Simulation summary

Within PBEsol, Hf₂TiSiO₈ (space group I4̄m2) (+1.2% [110]/[001] shear strain) (remark: without LO-TO splitting) is found to have a highest optical phonon frequency at Γ of 962 1/cm.